monoclinic Ag1 Cu1 O4 Sc2 in P2/m, no. 10 | DFT-PBEsol | calculated energy band gap: 2.0 eV
orthorhombic La2 N4 W1 (010) in Fddd, no. 70, 13.3 Å thick | MACE-MPA-0+D3(BJ) (machine-learned potential) | γ_surf: 1.4 J/m²